DFT results

Compound; Space group; System; Theory; Remark; Highest zone-center phonon frequency [cm-1]
Cd2HgZn2Se5; R3m; -; PET-OMAD-S+D3(BJ) (machine-learned potential); without LO-TO splitting; 237
CuNiLa2; Amm2; -; DFT (PBEsol); without LO-TO splitting; 152
ZrSeTe; C2/m; uniaxial [100] strain of -1.6%; r2SCAN+rVV10; without LO-TO splitting; 237
AgCuB2S4; I-4; biaxially strained by +1.2% in the (100) plane; PET-OMat-S+D3(BJ) (machine-learned potential); without LO-TO splitting; 654
RhTi3; Pm-3m; -; PET-OMat-S (machine-learned potential); without LO-TO splitting; 292
ZrSiC2; P3m1; -; DFT (PBEsol); without LO-TO splitting; 765
Ge5C3; Cm; biaxially strained by -1% in the (001) plane; DFT (r2SCAN); without LO-TO splitting; 918
AgAuLaGe2; I-4m2; -; DFT (PBEsol); without LO-TO splitting; 253